Simulation summary

La5Ir3Al2 in I213 by DFT (r2SCAN) → cohesive energy with SOC 5.32 eV per atom
Rh2BiBa3O9 in No. 164 by DFT (r2SCAN) → ΔHf -1.86 eV per atom
NpTl2Cs3Se6 in No. 12 by r²SCAN+rVV10 → thallium electric field gradient (Vzz) -3.42 ×10²¹ V/m², (Vxx − Vyy)/Vzz at the Tl site 0.34
Ga2Zn5Pt4 in No. 10 by DFT (r2SCAN) → density of states at the Fermi energy 0.25 per eV per atom
BaPdZrSe3 in P21/m by hybrid DFT (HSE06) → calculated energy gap 0.21 eV
InRbTe2 in No. 140 by r²SCAN+rVV10 → tellurium 5s band centre (filled states only, valence band top at zero) -10.13 eV, number of electrons in occupied 5p states per Te atom 4.6, tellurium 5p band centre (filled states only, valence band top at zero) -1.44 eV
VB3 in No. 12 by DFT (r2SCAN) → density of states at the Fermi energy 0.18 per eV per atom
C13H15F5OZn in P-1 by r²SCAN+rVV10 shifted to the HSE06 gap → refractive index n (λ → ∞) 1.62, high-frequency dielectric constant ε∞ 2.63, real part of the complex refractive index at 589 nm 1.65, long-wavelength birefringence 0.175, double refraction for 589 nm light 0.194, Abbe's number 36
C34H28CoN4O10 in No. 2 by r²SCAN+rVV10 shifted to the HSE06 gap → calculated offset of the absorption onset above the band gap 0.06 eV, photon energy at which the direct absorption coefficient reaches 10 μm⁻¹ 2.91 eV, absorption coefficient at 589 nm from direct transitions 0.00 per μm, maximum theoretical PV efficiency for a 0.5-micrometer-thick absorber (direct absorption only) 7.3 %
tantalum oxyphosphate (TaO(PO4)) in No. 62 by r²SCAN+SOC → valence-band spin splitting Δv 0.00 meV, valence-band spin-splitting constant 0.00 eV Å, spin splitting ΔCB 0.00 meV, spin-splitting coefficient α for conduction electrons 0.00 eV Å
BiLaSrBaO6 in No. 2 by DFT (r2SCAN) → energy separation between the two highest valence bands 0.01 eV
ScAgSrSe3 in No. 11 by hybrid DFT (HSE06) → calculated energy gap 1.43 eV